compound & case & theory & remark & initial-state ΔBE(O 1s) vs. the O mean in the defect-free film [eV] & O 1s BE shift (initial state only, same atom, defective minus pristine) [eV] \\
\hline
InGaZnO₄ (amorphous) & O atom (bonded to 3 In; 2.66 Å from the defect) at an O vacancy holding one H (charge +1; as H on metal; the missing O was bonded to 3 In and 1 Ga; nearest metals Ga at 1.9 Å, In at 2.2 Å, In at 2.4 Å, In at 2.6 Å and Ga at 3.6 Å) & r2SCAN & not checked against measurements; a learned potential made the glass; without the cell's charged background, about 0.2 eV higher per unit of positive charge; with the core hole its sign may differ & 0.07 & 0.35 \\